{"compound": "Mg2CdSe3", "space_group": "Cc", "system": "interstitial F", "method": "r²SCAN+rVV10, against HSE06's band edges", "defect's donor level, below the conduction-band bottom [eV]": 2.27, "defect's acceptor level, above the valence-band top [eV]": 0.62, "defect's deepest level, from the nearer band edge [eV]": 0.62}
{"compound": "Ti2Sn3O10", "space_group": "Cmm2, #35", "system": "N at the O position", "method": "r²SCAN, against HSE06's band edges", "defect's donor level, below the conduction-band bottom [eV]": 3.30, "depth of N's deepest level [eV]": 1.72, "defect's acceptor level, above the valence-band top [eV]": 1.87}